Simulation summary

Compound & Space group & Case & Method & Remark & Result & experiment \\
\hline
orthorhombic Rb$_5$H$_4$Cl & #71 & - & GGA-PBEsol & without LO-TO splitting & top optical phonon 677 cm⁻¹ & - \\
tetragonal MoW$_2$Ta$_2$ & #107 & - & GGA-PBEsol & - & lowest optical phonon at the zone centre (negative if imaginary) 96.17 cm⁻¹; resistivity from phonons at 300 K (in the basal plane) 4.089 μΩ cm; resistivity from phonons at 300 K (along c) 5.631 μΩ cm; electron-phonon coupling constant λ 0.223; electrons' mean free path at 300 K 19.76 nm & - \\
tetragonal CuNaC$_2$ & #123 & - & HSE06 & - & calculated band gap 2.20 eV & - \\
monoclinic Al$_7$InN$_5$AsP$_2$ & #6 & - & HSE06 & - & energy of formation -0.70 eV per atom & - \\
SrPbSn2O6 & R3 & - & DD-r2SCANH+SOC & - & calculated smallest direct gap 4.563 eV & - \\
orthorhombic InRu$_3$Sc$_2$ & #65 & - & r²SCAN & - & electron-phonon coupling constant λ 0.406; electrons' mean free path at 300 K 6.034 nm & - \\
tetragonal ordered W$_{0.5}$Mo$_{0.5}$Ge$_{0.75}$Si$_{1.25}$ & #99 & - & r²SCAN & - & resistivity at 300 K 16.8 μΩ cm & - \\
tetragonal Al$_2$ZnW & #119 & +2% biaxial (001) strain at constant perpendicular cell length & HSE06 & without LO-TO splitting & top optical phonon 327 cm⁻¹ & - \\
monoclinic BiRb$_2$SbO$_4$ & #5 & uniaxial [100] strain of -1.5% & GGA-PBEsol & - & volume 20.7 Å³ per atom & - \\
monoclinic ordered Ba$_{0.5}$Sr$_{0.5}$Pb$_2$Te$_3$ & #12 & uniaxial [010] strain of -3.6% & r2SCAN+SOC & - & calculated band gap 0.78 eV & - \\
tetragonal BSi$_2$Sb & #122 & - & vdW-DF2 & - & energy of formation 0.21 eV per atom & - \\
Mg2B2C & C2/m & - & HSE06 & doubtful & transverse speed of sound in a polycrystal 3.458 km/s; elastic Debye temperature 489.8 K & - \\
monoclinic Zn$_2$Sr$_3$P$_4$ & #12 & - & LAK & doubtful: it includes the strain energy of another functional's geometry & energy of formation -0.98 eV per atom & - \\
trigonal Pb$_2$SnSe$_3$ & #164 & - & HISS+SOC & - & volume 28.2 Å³ per atom & - \\
hexagonal CuNiMo & #187 & - & r²SCAN & - & energy of formation 0.06 eV per atom & - \\
rhombohedral HfSeH$_2$ & #160 & under biaxial strain of -0.75% in the (0001) plane & r²SCAN & - & volume 11.8 Å³ per atom & - \\
cubic In$_2$Ni & #225 & - & PBEsol+DMFT & - & largest lasting moment of a d shell in the paramagnet 0.038 μB; largest instantaneous moment of a d shell 0.942 μB; mass enhancement of the quasiparticles 1.140 & - \\
tetragonal IrW & #129 & - & PET-OMAD-S (machine-learned potential) & - & energy of formation -0.11 eV per atom & - \\
tetragonal ZnAgCuSiTe$_4$ & #82 & - & HSE06 & - & volume 28.5 Å³ per atom & - \\
cubic SnPd$_2$Mn & #225 & - & LDA & - & net moment 1.01 μB per atom & saturation moment per atom = 1.06 μB (L2_1) \\
Sc3Ru2Tl & P4/mmm & - & PET-OMat-S (machine-learned potential) & - & volume 18.8 Å³ per atom & - \\
tetragonal FeSb$_2$ & #140 & - & LDA (VWN) & - & net moment 0.73 μB per atom & - \\
orthorhombic Co$_2$MoTa & #47 & - & r²SCAN & doubtful & mean Fermi velocity 3.882 10⁵ m/s & - \\
rhombohedral LaRb$_3$Cl$_6$ & #148 & - & r²SCAN & without LO-TO splitting & top optical phonon 249 cm⁻¹ & - \\